Calculated properties

Crystal; Symmetry; Functional; Remark; Energy of mixing from Mo2STe3 and Mo2SSe3 in the Pmn21 structure [meV/atom]
Mo4S2Te3Se3; Pm; rev-vdW-DF2; doubtful: it includes the strain energy of another functional's geometry; 16.17